Computed values

Calculations on an O atom (neighbours Zn at 2.05 Å (which has 5 O), In at 2.07 Å (5 O), In at 2.20 Å (5 O), In at 2.38 Å (6 O); 3.78 Å from the defect) at an O vacancy (charge 0; the missing O was bonded to 3 In and 1 Zn; nearest metals Zn at 1.8 Å, In at 1.8 Å, In at 2.5 Å, In at 2.7 Å and Zn at 3.8 Å) in amorphous ternary oxide containing indium and zinc in a mole ratio of 2 to 1 with r2SCAN with half a core hole (remark: such values missed their lab check; a learned potential made the glass) yield a defect-induced shift of the same atom's O K-edge onset of -0.50 eV and a centre-of-gravity shift of the O K-edge absorption spectrum with respect to the same atom in the defect-free cell of -0.24 eV. Calculations on an O atom (bonded to Mo, and to Si of the surface; O-Mo 1.83 Å, O-surface Si 1.74 Å) of intact adsorbed MoO2Cl2 on pristine p(2×2)-reconstructed Si(100) with buckled dimers (0.85 nm⁻² coverage) with HSE06 ΔSCF on r2SCAN+rVV10 geometries (remark: its lab check passed, but had no case like this; at best metastable, as a reacted form is lower; less sure, as electrons probably drifted into a level that the hole pulls down) yield an O 1s BE (vs. E$_{vac}$ of the adsorbate-free surface, one-point calibration to experiment) of 536.09 eV.